Relaxed structures from a DFT study of these cases:
- an O vacancy with 2 La in place of 2 Hf beside it near the interface of amorphous HfO2 on monolayer MoS2
- an O vacancy near the interface of amorphous HfO2 on monolayer MoS2

They can include metastable forms and reference structures, such as a clean host or a free molecule. Learned potentials proposed many of the starting structures, and made any amorphous part.

A periodic cell (H8Hf44La2Mo16O95S32, charge +4), relaxed in r2SCAN+rVV10:
197
Lattice="12.6898 0 0 0 10.9897 0 0 0 19.6023" pbc="T T T"
S 7.998 2.047 1.528
S 11.227 2.053 1.538
S 0.137 4.797 1.516
S 9.597 4.793 1.545
S 1.714 7.528 1.535
S 11.206 7.52 1.508
S 0.144 10.285 1.49
S 9.616 10.274 1.491
S 1.722 2.047 1.551
S 4.861 2.04 1.559
S 3.287 4.796 1.575
S 6.447 4.781 1.582
S 4.859 7.536 1.596
S 7.997 7.522 1.58
S 3.306 10.283 1.556
S 6.439 10.281 1.571
Mo 9.593 1.121 3.037
Mo 11.236 9.372 3.033
Mo 0.143 1.104 3.085
Mo 3.287 1.125 3.118
Mo 6.441 1.12 3.118
Mo 1.692 3.875 3.112
Mo 4.863 3.863 3.123
Mo 8.036 3.866 3.11
Mo 11.211 3.93 3.064
Mo 0.112 6.627 3.074
Mo 3.275 6.621 3.136
Mo 6.436 6.609 3.146
Mo 9.613 6.625 3.087
Mo 1.699 9.36 3.081
Mo 4.868 9.358 3.137
Mo 8.041 9.369 3.098
S 11.186 2.083 4.497
S 8.047 2.018 4.65
S 0.096 4.814 4.64
S 11.206 7.559 4.596
S 0.121 10.258 4.614
S 9.676 10.293 4.575
S 1.688 2.037 4.679
S 4.863 2.035 4.677
S 3.272 4.778 4.681
S 6.453 4.767 4.675
S 9.63 4.806 4.654
S 1.675 7.543 4.66
S 4.857 7.527 4.706
S 8.046 7.541 4.672
S 3.265 10.275 4.669
S 6.461 10.275 4.678
O 11.029 2.2 6.031
H 8.58 9.509 6.821
H 8.803 3.333 7.103
O 11.555 10.764 7.189
Hf 9.955 0.816 7.342
H 6.091 5.362 7.266
H 11.047 7.69 7.341
O 8.614 10.341 7.309
O 6.737 6.077 7.385
O 3.454 6.356 7.482
O 12.008 7.664 7.463
O 1.232 4.564 7.676
O 5.345 0.964 7.797
O 8.722 2.676 7.814
O 5.065 3.708 7.784
O 1.692 9.329 7.903
O 4.282 9.479 7.924
La 2.949 0.477 8.118
Hf 3.299 4.522 8.25
O 11.099 4.507 8.352
Hf 12.608 5.924 8.393
Hf 6.02 10.16 8.527
Hf 6.462 2.515 8.604
La 0.041 2.693 8.601
O 7.412 8.659 8.595
Hf 12.544 9.587 8.557
Hf 3.208 7.889 8.656
O 0.557 0.526 9.222
Hf 7.07 6.665 9.226
O 1.392 6.997 9.19
O 7.414 0.588 9.276
O 10.155 0.636 9.267
O 2.648 2.75 9.257
O 9.133 6.233 9.34
O 7.35 4.336 9.498
O 5.113 7.318 9.521
O 10.594 8.8 9.463
Hf 8.895 9.798 9.546
Hf 9.487 4.22 9.662
O 3.493 5.145 10.148
O 12.011 6.282 10.316
O 2.954 10.88 10.276
O 0.68 3.869 10.404
O 5.803 2.387 10.46
O 11.078 2.97 10.509
O 0.427 9.323 10.492
O 5.64 10.25 10.47
O 3.042 7.988 10.83
O 8.504 2.623 10.942
O 8.378 8.327 10.922
Hf 10.11 7.15 10.964
Hf 1.081 0.172 11.222
O 6.555 6.016 11.202
Hf 0.869 7.499 11.189
Hf 10.12 1.387 11.293
Hf 2.486 3.695 11.28
O 8.691 10.79 11.333
Hf 6.751 0.788 11.398
O 10.096 5.118 11.419
Hf 4.582 6.495 11.371
Hf 6.785 3.969 11.575
Hf 3.965 9.852 11.694
Hf 12.042 4.544 11.8
O 1.356 5.433 12.003
O 11.878 0.506 12.115
O 1.712 1.935 12.132
O 11.581 7.917 12.13
O 4.861 4.299 12.263
O 5.214 8.314 12.412
O 2.127 10.077 12.573
O 4.787 0.425 12.657
Hf 8.175 9.096 12.822
O 6.792 2.249 12.985
O 9.21 7.187 13.04
O 8.099 4.497 13.094
O 1.413 7.727 13.085
O 7.1 10.688 13.217
O 9.734 1.551 13.272
O 3.677 6.376 13.309
O 12.234 3.337 13.376
O 2.636 3.859 13.526
O 9.908 9.634 13.498
O 12.075 5.908 13.691
Hf 1.705 5.9 14.043
Hf 11.117 0.175 14.091
Hf 1.268 2.401 14.15
Hf 10.987 7.758 14.066
Hf 8.44 2.828 14.271
O 5.94 5.81 14.327
Hf 5 7.646 14.328
Hf 5.795 0.713 14.397
Hf 4.512 4.34 14.365
Hf 7.984 6.097 14.439
O 7.148 8.152 14.442
Hf 1.54 9.255 14.413
O 12.187 9.426 14.527
O 1.64 0.358 14.694
O 3.487 8.917 14.877
O 4.655 2.329 15.032
O 9.93 6.001 15.197
O 12.376 1.544 15.336
O 0.839 4.348 15.341
Hf 11.476 4.595 15.255
O 1.246 7.343 15.431
O 7.403 1.591 15.496
O 10.113 3.06 15.483
O 7.784 4.334 15.57
O 3.252 5.475 15.564
O 5.626 10.126 15.63
O 10.13 0.35 15.816
O 9.871 8.542 15.901
O 2.2 2.412 16.114
O 5.176 7.64 16.384
O 11.912 6.316 16.532
O 7.778 6.771 16.535
O 5.216 4.267 16.646
Hf 7.001 8.73 16.597
Hf 1.255 0.525 16.744
O 1.575 9.484 16.69
Hf 3.827 9.309 16.883
Hf 11.159 1.889 17.049
Hf 4.18 2.308 17.056
Hf 10.081 6.935 17.14
O 11.76 3.87 17.217
O 8.01 10.366 17.179
O 3.29 0.347 17.297
Hf 1.162 3.79 17.315
Hf 0.769 7.534 17.309
Hf 7.096 4.897 17.353
Hf 10.168 9.992 17.37
O 11.995 10.93 17.4
Hf 7.667 1.393 17.465
Hf 3.705 5.753 17.486
O 2.991 7.703 17.834
O 5.735 1.374 17.897
O 1.55 5.713 17.928
O 0.486 1.995 18.033
O 11.557 8.311 17.953
O 3.167 3.762 18.112
O 9.67 1.123 18.206
O 7.71 3.26 18.194
O 5.59 9.291 18.175
O 9.091 5.474 18.254
O 8.929 8.37 18.306
H 5.774 10.185 18.508
H 9.485 4.652 18.57
O 5.559 5.954 18.561
H 5.694 6.854 18.889
H 8.756 8.155 19.23

A periodic cell (H8Hf44La2Mo16O95S32), relaxed in r2SCAN+rVV10:
197
Lattice="12.6898 0 0 0 10.9897 0 0 0 19.6023" pbc="T T T"
S 11.338 1.433 1.419
S 11.334 6.912 1.427
S 0.26 9.665 1.422
S 8.122 1.445 1.498
S 1.861 1.452 1.478
S 4.994 1.459 1.545
S 0.263 4.177 1.455
S 6.55 4.204 1.538
S 9.729 4.164 1.459
S 1.845 6.931 1.492
S 8.109 6.934 1.501
S 3.431 9.691 1.512
S 6.555 9.705 1.544
S 9.741 9.692 1.457
S 3.429 4.21 1.554
S 4.972 6.969 1.594
Mo 0.238 0.511 2.977
Mo 9.759 0.529 3.001
Mo 11.341 3.261 2.994
Mo 0.232 6.012 3.009
Mo 9.739 6.012 2.995
Mo 1.816 8.767 3.035
Mo 8.161 8.768 3.048
Mo 11.348 8.757 2.978
Mo 3.405 0.527 3.073
Mo 6.576 0.535 3.106
Mo 1.823 3.276 3.058
Mo 4.989 3.284 3.113
Mo 8.162 3.279 3.053
Mo 3.392 6.034 3.111
Mo 6.567 6.028 3.106
Mo 4.986 8.785 3.117
S 11.363 1.425 4.51
S 11.319 6.919 4.526
S 0.217 9.684 4.547
S 9.782 9.671 4.547
S 1.782 1.428 4.598
S 8.213 1.452 4.619
S 0.208 4.184 4.582
S 9.775 4.197 4.569
S 1.766 6.949 4.614
S 8.198 6.938 4.611
S 3.369 9.684 4.634
S 4.974 1.444 4.651
S 3.38 4.198 4.661
S 6.598 4.189 4.654
S 4.983 6.945 4.679
S 6.595 9.683 4.655
H 11.198 8.339 6.703
H 8.428 9.801 6.765
O 10.927 2.542 6.988
O 11.258 10.651 7.116
H 8.749 3.468 7.196
O 11.999 8.082 7.17
H 6.144 5.506 7.265
O 6.811 6.188 7.444
O 3.177 6.667 7.405
O 8.314 10.546 7.371
Hf 9.926 1.021 7.487
O 1.788 9.796 7.557
O 2.37 3.084 7.74
La 2.99 0.846 7.844
O 5.416 1.232 7.759
O 8.461 2.903 7.931
O 4.362 9.715 7.93
O 5.039 4.074 7.953
Hf 3.179 4.844 8.223
O 1.008 5.319 8.211
La 12.686 3.161 8.289
Hf 12.658 9.893 8.365
O 10.909 5.023 8.506
Hf 12.239 6.527 8.523
Hf 3.035 8.296 8.459
Hf 6.134 10.424 8.48
Hf 6.393 2.795 8.627
O 7.339 8.758 8.807
O 0.597 0.921 8.867
O 0.929 7.999 9.091
Hf 6.907 6.764 9.313
O 10.192 0.575 9.401
O 7.427 0.789 9.365
O 4.909 7.386 9.368
O 10.565 8.619 9.52
Hf 8.971 9.787 9.603
O 7.237 4.537 9.677
O 8.93 6.373 9.657
Hf 9.397 4.383 9.767
O 2.892 0.478 10.21
O 3.375 5.112 10.233
O 11.063 3.107 10.389
O 0.127 10.037 10.41
O 5.541 10.504 10.426
O 5.74 2.533 10.499
O 0.936 3.198 10.639
O 12.18 6.497 10.575
O 2.889 8.364 10.585
Hf 0.991 0.86 10.977
O 8.473 2.766 10.986
O 8.412 8.458 11.084
Hf 4.269 6.86 11.214
Hf 10.118 7.211 11.15
Hf 0.656 8.28 11.181
Hf 10.101 1.538 11.266
O 6.17 6.158 11.284
Hf 6.772 0.933 11.359
O 8.7 10.894 11.371
O 10.227 5.18 11.497
Hf 3.789 10.249 11.581
Hf 6.613 4.109 11.66
Hf 12.198 4.498 11.688
Hf 2.701 3.8 11.759
O 1.376 5.282 12.081
O 11.898 0.903 12.175
O 11.523 8.303 12.216
O 4.872 8.568 12.348
O 1.823 10.234 12.326
O 1.998 1.99 12.486
O 4.724 4.074 12.472
O 4.611 0.616 12.727
Hf 8.216 9.301 12.893
O 6.777 2.353 12.999
O 1.444 7.836 12.956
O 8.026 4.67 13.065
O 9.254 7.342 13.149
O 3.627 6.425 13.219
O 6.956 10.783 13.155
O 9.656 1.679 13.264
O 12.227 3.502 13.417
O 9.908 9.84 13.607
O 12.07 6.113 13.713
O 2.601 4.026 13.825
Hf 1.625 6.063 14.044
Hf 11.082 0.408 14.119
Hf 4.893 7.778 14.231
Hf 11.026 7.929 14.192
Hf 1.252 2.486 14.299
Hf 8.403 2.978 14.267
O 5.879 5.962 14.31
Hf 1.508 9.461 14.288
Hf 5.733 0.874 14.384
Hf 7.928 6.253 14.446
O 7.05 8.292 14.382
Hf 4.495 4.493 14.543
O 12.187 9.641 14.572
O 1.685 0.468 14.781
O 3.409 9.068 14.841
O 4.595 2.437 15.134
Hf 11.432 4.732 15.214
O 9.844 6.071 15.244
O 1.173 7.574 15.347
O 12.353 1.667 15.416
O 0.783 4.532 15.427
O 7.365 1.733 15.486
O 10.07 3.19 15.454
O 7.667 4.473 15.534
O 3.225 5.777 15.584
O 5.552 10.317 15.636
O 10.083 0.504 15.825
O 9.839 8.654 15.899
O 2.119 2.54 16.221
O 5.096 7.822 16.304
O 11.854 6.551 16.401
O 7.705 6.912 16.508
Hf 6.902 8.866 16.57
O 5.138 4.42 16.653
O 1.527 9.618 16.733
Hf 1.149 0.635 16.814
Hf 3.745 9.457 16.853
Hf 11.085 2.033 17.079
Hf 4.097 2.405 17.129
O 7.944 10.481 17.122
O 11.653 4.053 17.219
Hf 10.037 7.063 17.155
Hf 7.07 5.021 17.343
Hf 0.688 7.712 17.26
O 3.216 0.481 17.378
Hf 1.055 3.952 17.38
Hf 10.127 10.144 17.371
O 11.933 0.066 17.485
Hf 7.615 1.501 17.456
Hf 3.632 5.923 17.511
O 2.949 7.853 17.837
O 5.69 1.524 17.925
O 1.448 5.899 17.918
O 11.491 8.417 17.973
O 0.375 2.166 18.078
O 7.721 3.379 18.126
O 3.091 3.945 18.118
O 5.513 9.405 18.148
O 9.598 1.211 18.21
O 9.014 5.625 18.274
O 8.838 8.495 18.28
O 5.545 6.083 18.493
H 5.701 10.278 18.527
H 9.399 4.82 18.643
H 5.704 6.925 18.94
H 8.709 8.292 19.213

A periodic cell (H8Hf44La2Mo16O95S32, charge +1, net moment 1 μB), relaxed in r2SCAN+rVV10:
197
Lattice="12.6898 0 0 0 10.9897 0 0 0 19.6023" pbc="T T T"
S 1.767 1.62 1.53
S 8.063 1.612 1.546
S 11.262 1.611 1.503
S 0.179 4.343 1.509
S 9.656 4.327 1.519
S 1.759 7.104 1.52
S 8.037 7.1 1.53
S 11.255 7.082 1.471
S 0.179 9.856 1.475
S 3.348 9.864 1.535
S 9.668 9.878 1.503
S 4.916 1.628 1.566
S 3.341 4.377 1.578
S 6.485 4.36 1.566
S 4.897 7.132 1.596
S 6.484 9.879 1.563
Mo 9.655 6.183 3.037
Mo 11.273 8.929 3.022
Mo 0.166 0.685 3.06
Mo 3.332 0.699 3.103
Mo 6.496 0.704 3.133
Mo 9.678 0.705 3.079
Mo 1.748 3.447 3.105
Mo 8.083 3.443 3.102
Mo 11.264 3.446 3.068
Mo 4.911 3.453 3.133
Mo 0.158 6.186 3.052
Mo 3.318 6.205 3.13
Mo 6.487 6.195 3.125
Mo 1.741 8.938 3.067
Mo 8.082 8.938 3.076
Mo 4.911 8.951 3.128
S 11.28 1.634 4.589
S 0.147 4.372 4.636
S 9.681 4.382 4.625
S 1.705 7.121 4.646
S 8.104 7.109 4.641
S 11.236 7.089 4.557
S 0.151 9.833 4.597
S 9.702 9.822 4.583
S 1.73 1.601 4.651
S 4.899 1.62 4.678
S 8.104 1.615 4.671
S 3.315 4.374 4.69
S 6.508 4.362 4.68
S 4.908 7.116 4.695
S 6.509 9.848 4.676
S 3.305 9.853 4.656
O 10.951 2.344 6.628
H 11.19 8.213 6.743
H 8.482 9.678 6.751
O 11.28 10.579 7.132
H 8.839 3.385 7.209
O 12.002 7.983 7.203
H 6.168 5.39 7.28
O 8.37 10.434 7.344
O 6.831 6.08 7.448
O 3.2 6.541 7.425
Hf 9.895 0.866 7.495
O 1.808 9.684 7.582
La 3.028 0.729 7.844
O 5.462 1.116 7.752
O 2.372 2.962 7.763
O 4.384 9.602 7.918
O 8.617 2.805 7.958
O 5.07 3.93 7.963
Hf 3.218 4.719 8.229
O 1.025 5.173 8.219
La 0.036 3.028 8.285
O 10.948 4.842 8.448
Hf 12.684 9.77 8.389
Hf 12.26 6.389 8.517
Hf 3.065 8.178 8.47
Hf 6.148 10.305 8.484
Hf 6.452 2.67 8.641
O 7.386 8.658 8.785
O 0.6 0.812 8.874
O 0.956 7.857 9.082
O 7.466 0.683 9.35
Hf 6.952 6.661 9.313
O 10.209 0.491 9.387
O 4.957 7.299 9.372
O 10.596 8.545 9.544
O 8.993 6.272 9.633
Hf 8.988 9.676 9.63
O 7.281 4.43 9.661
Hf 9.434 4.277 9.771
O 2.926 0.367 10.2
O 3.415 5.014 10.229
O 11.1 2.991 10.368
O 0.195 9.908 10.42
O 5.58 10.393 10.418
O 5.779 2.427 10.494
O 0.972 3.099 10.614
O 12.186 6.374 10.555
O 2.919 8.253 10.587
Hf 1.03 0.75 10.992
O 8.508 2.669 10.98
O 8.423 8.343 11.09
Hf 4.316 6.762 11.219
Hf 10.142 7.102 11.168
Hf 0.682 8.133 11.178
Hf 10.13 1.438 11.28
O 6.217 6.053 11.274
Hf 6.794 0.825 11.374
O 8.732 10.795 11.375
O 10.259 5.066 11.5
Hf 3.822 10.148 11.586
Hf 6.652 4.009 11.665
Hf 12.235 4.382 11.686
Hf 2.74 3.708 11.76
O 1.403 5.19 12.069
O 11.928 0.794 12.166
O 11.557 8.184 12.214
O 4.912 8.47 12.348
O 1.884 10.162 12.343
O 2.029 1.903 12.48
O 4.762 3.979 12.469
O 4.687 0.532 12.691
Hf 8.248 9.197 12.907
O 6.818 2.257 12.997
O 1.48 7.748 12.954
O 8.055 4.577 13.075
O 3.66 6.331 13.215
O 9.287 7.242 13.157
O 7.004 10.69 13.171
O 9.693 1.592 13.267
O 12.264 3.398 13.412
O 9.945 9.74 13.605
O 12.106 6.016 13.714
O 2.635 3.936 13.821
Hf 1.657 5.97 14.046
Hf 11.115 0.312 14.129
Hf 4.924 7.683 14.238
Hf 11.063 7.831 14.205
Hf 1.289 2.394 14.305
Hf 8.438 2.89 14.281
O 5.911 5.868 14.314
Hf 1.545 9.373 14.292
Hf 5.769 0.788 14.389
O 7.082 8.198 14.388
Hf 7.96 6.161 14.464
Hf 4.528 4.401 14.551
O 12.223 9.547 14.568
O 1.72 0.381 14.785
O 3.449 8.984 14.838
O 4.63 2.346 15.14
Hf 11.465 4.644 15.22
O 9.877 5.982 15.256
O 1.215 7.483 15.344
O 12.387 1.577 15.419
O 0.816 4.438 15.425
O 7.395 1.643 15.492
O 10.104 3.101 15.459
O 7.701 4.386 15.551
O 3.258 5.685 15.586
O 5.586 10.231 15.639
O 10.114 0.414 15.829
O 9.882 8.567 15.91
O 2.156 2.451 16.224
O 5.126 7.732 16.307
O 11.892 6.47 16.393
O 7.737 6.835 16.525
Hf 6.928 8.785 16.573
O 5.169 4.336 16.663
O 1.562 9.529 16.727
Hf 1.184 0.548 16.818
Hf 3.776 9.367 16.857
Hf 11.12 1.948 17.085
Hf 4.132 2.311 17.141
O 7.977 10.391 17.141
O 11.687 3.969 17.223
Hf 10.08 6.978 17.168
Hf 0.731 7.622 17.261
O 3.247 0.392 17.387
Hf 1.092 3.862 17.381
Hf 7.095 4.941 17.361
Hf 10.165 10.058 17.381
Hf 7.649 1.417 17.465
Hf 3.664 5.83 17.52
O 11.967 10.971 17.491
O 2.981 7.764 17.84
O 5.725 1.428 17.939
O 1.486 5.806 17.928
O 11.551 8.326 17.979
O 0.408 2.081 18.084
O 7.739 3.298 18.143
O 3.127 3.847 18.13
O 9.63 1.132 18.217
O 5.543 9.318 18.154
O 9.042 5.549 18.289
O 8.919 8.42 18.312
O 5.563 6.002 18.523
H 5.732 10.195 18.524
H 9.427 4.736 18.639
H 5.717 6.855 18.949
H 8.787 8.205 19.242

A periodic cell (H8Hf44La2Mo16O95S32), relaxed in r2SCAN+rVV10:
197
Lattice="12.6898 0 0 0 10.9897 0 0 0 19.6023" pbc="T T T"
S 11.353 1.436 1.413
S 0.279 4.179 1.448
S 11.35 6.914 1.42
S 0.276 9.668 1.415
S 8.138 1.448 1.496
S 1.877 1.455 1.472
S 5.011 1.462 1.541
S 3.446 4.213 1.547
S 6.566 4.206 1.535
S 9.743 4.166 1.454
S 1.861 6.934 1.485
S 8.123 6.936 1.497
S 3.447 9.694 1.507
S 6.571 9.709 1.539
S 9.757 9.697 1.452
S 4.989 6.972 1.59
Mo 0.254 0.515 2.971
Mo 9.776 0.532 2.998
Mo 11.357 3.264 2.988
Mo 0.247 6.015 3.002
Mo 9.755 6.015 2.989
Mo 1.832 8.77 3.028
Mo 8.177 8.771 3.043
Mo 11.364 8.759 2.971
Mo 3.421 0.53 3.068
Mo 6.593 0.537 3.102
Mo 1.84 3.279 3.052
Mo 5.005 3.287 3.109
Mo 8.178 3.281 3.051
Mo 3.407 6.037 3.105
Mo 6.583 6.031 3.103
Mo 5.002 8.788 3.112
S 11.381 1.429 4.506
S 11.336 6.922 4.518
S 0.232 9.688 4.539
S 9.8 9.672 4.54
S 1.798 1.431 4.592
S 4.989 1.446 4.647
S 8.23 1.454 4.617
S 0.224 4.187 4.575
S 9.792 4.2 4.565
S 8.214 6.941 4.606
S 1.78 6.952 4.606
S 3.384 9.687 4.629
S 3.395 4.202 4.655
S 6.613 4.192 4.651
S 4.998 6.948 4.674
S 6.611 9.685 4.65
H 11.21 8.347 6.683
H 8.46 9.768 6.749
O 10.913 2.545 6.986
O 11.255 10.669 7.097
H 8.758 3.488 7.185
H 6.139 5.536 7.248
O 12.008 8.095 7.158
O 6.821 6.198 7.445
O 3.166 6.683 7.398
O 8.345 10.507 7.361
Hf 9.912 1.026 7.496
O 1.791 9.808 7.545
O 2.365 3.103 7.723
La 2.991 0.861 7.844
O 5.429 1.241 7.768
O 8.457 2.929 7.92
O 5.03 4.097 7.944
O 4.357 9.734 7.973
Hf 3.162 4.862 8.218
O 0.997 5.34 8.221
La 12.681 3.177 8.273
Hf 12.655 9.913 8.345
O 10.899 5.039 8.504
Hf 12.225 6.551 8.533
Hf 3.021 8.308 8.459
Hf 6.135 10.436 8.51
Hf 6.385 2.829 8.601
O 0.615 0.939 8.844
O 7.326 8.766 8.828
O 0.918 8.025 9.095
O 7.495 0.775 9.326
Hf 6.901 6.769 9.316
O 10.231 0.566 9.398
O 4.901 7.382 9.363
O 10.572 8.593 9.497
Hf 8.99 9.779 9.588
O 7.24 4.54 9.682
O 8.923 6.375 9.663
Hf 9.395 4.386 9.761
O 2.898 0.498 10.215
O 3.366 5.112 10.228
O 11.065 3.114 10.378
O 0.094 10.069 10.387
O 5.765 2.532 10.478
O 5.566 10.584 10.461
O 0.932 3.205 10.626
O 12.179 6.507 10.585
O 2.883 8.365 10.582
Hf 0.995 0.869 10.961
O 8.473 2.728 10.976
O 8.422 8.465 11.078
Hf 4.255 6.859 11.209
Hf 10.121 7.207 11.152
Hf 0.651 8.326 11.183
Hf 6.896 0.984 11.321
Hf 10.146 1.532 11.262
O 6.159 6.16 11.282
O 8.756 10.888 11.362
O 10.221 5.176 11.494
Hf 3.794 10.249 11.58
Hf 6.598 4.118 11.659
Hf 12.198 4.507 11.682
Hf 2.693 3.798 11.755
O 1.374 5.279 12.082
O 11.911 0.908 12.188
O 11.511 8.324 12.213
O 4.874 8.562 12.333
O 1.784 10.207 12.289
O 1.982 1.994 12.477
O 4.715 4.071 12.462
O 4.427 0.532 12.888
Hf 8.203 9.305 12.883
O 6.759 2.346 12.986
O 1.434 7.83 12.95
O 8.018 4.663 13.056
O 9.246 7.342 13.143
O 6.915 10.787 13.079
O 3.622 6.428 13.216
O 9.653 1.676 13.254
O 12.217 3.506 13.409
O 9.884 9.842 13.622
O 12.06 6.116 13.704
O 2.599 4.02 13.822
Hf 1.621 6.063 14.041
Hf 11.074 0.405 14.125
Hf 4.892 7.783 14.224
Hf 11.017 7.931 14.19
Hf 1.242 2.484 14.291
Hf 8.398 2.971 14.266
O 5.874 5.963 14.3
Hf 1.502 9.459 14.276
Hf 5.712 0.857 14.362
Hf 7.923 6.251 14.439
O 7.048 8.296 14.372
Hf 4.491 4.493 14.542
O 12.18 9.639 14.567
O 1.665 0.463 14.769
O 3.399 9.055 14.839
O 4.613 2.445 15.136
Hf 11.426 4.73 15.207
O 9.838 6.07 15.239
O 1.163 7.575 15.341
O 12.344 1.67 15.413
O 10.063 3.189 15.449
O 0.776 4.53 15.418
O 7.371 1.722 15.477
O 7.658 4.471 15.525
O 3.216 5.772 15.581
O 5.564 10.302 15.624
O 10.078 0.503 15.829
O 9.839 8.653 15.902
O 2.118 2.536 16.21
O 5.092 7.816 16.298
O 11.849 6.548 16.397
O 7.702 6.911 16.5
Hf 6.898 8.865 16.568
O 5.132 4.429 16.651
O 1.523 9.615 16.731
Hf 1.146 0.632 16.804
Hf 3.739 9.449 16.847
Hf 11.083 2.032 17.079
Hf 4.097 2.4 17.12
O 7.944 10.475 17.131
O 11.649 4.05 17.213
Hf 10.034 7.059 17.153
Hf 7.065 5.02 17.337
Hf 0.685 7.709 17.256
O 3.215 0.477 17.362
Hf 7.615 1.497 17.445
Hf 1.054 3.948 17.37
Hf 10.126 10.14 17.376
O 11.931 0.064 17.482
Hf 3.63 5.918 17.508
O 2.945 7.849 17.833
O 5.689 1.518 17.916
O 1.445 5.895 17.913
O 11.492 8.412 17.973
O 0.375 2.163 18.071
O 7.714 3.377 18.117
O 3.088 3.94 18.11
O 5.507 9.407 18.142
O 9.596 1.212 18.211
O 9.01 5.62 18.268
O 8.841 8.487 18.284
O 5.543 6.082 18.491
H 5.694 10.284 18.512
H 9.393 4.811 18.631
H 5.701 6.921 18.942
H 8.714 8.281 19.216
